Simulation summary

compound, system, functional, remark, d_min(Hf–O) [Å], maximum Hf–O bond length [Å], d_min(Hf–F) [Å], maximum Hf–F bond length [Å], Hf(surface)-N(adsorbate) bond distance [Å]
fluorinated (001) surface of monoclinic HfO2 with a bridging F coverage of 7.6 nm⁻², "surface Hf atom (bonded to 4 O and 2 F, and to N of the adsorbate; 0.9 Å below the adsorbate-free surface's top heavy atom) beside reacted trisilylamine (split into H6NSi2 (on Hf) and SiH3 (on O)), 0.95 nm⁻² coverage", r2SCAN+rVV10, "one of several forms of this termination; the surface is metastable, as it has a lower form; other products may be lower", 2.04, 2.35, 2.08, 2.12, 2.10